Computed values

Crystal; Space group; Case; Functional; Ionization potential [eV]
Be2Sn2AsP3; C2; (11-1) surface, ending in P over Sn, from the bulk band edges; hybrid DFT (HSE06); 5.5
InO; I4/mmm; (001) surface, ending in In over 2 O, from the bulk band edges; hybrid DFT (HSE06); 5.7